First-principles data

With revPBE, we obtain for cubic barium zirconium oxide (Pm-3m) (under uniaxial strain of -2.4% in the [111] direction) a hole conductivity effective mass (directional harmonic mean) of 1.281 m_e, an E_strain of 6.095 meV per atom and a uniaxial stress (tension positive) of -5.421 GPa.